Calculations on LaYGe2 (space group Pmc21) with r2SCAN yield a resistivity times mean free path along worst axis of 42.0 ×10⁻¹⁶ Ω m² and a spin polarisation of current of 12 %.

Calculations on Hf4IrGa3 (space group Pmm2) with r2SCAN yield a resistivity times mean free path along worst axis of 39.0 ×10⁻¹⁶ Ω m².

Calculations on Cs2Rb4Au2O (space group I4/mmm) with r2SCAN yield a resistivity times mean free path along worst axis of 41.2 ×10⁻¹⁶ Ω m².

With r2SCAN, we obtain for Y6Pd5Cu (space group Cmmm) a resistivity times mean free path along worst axis of 11.5 ×10⁻¹⁶ Ω m².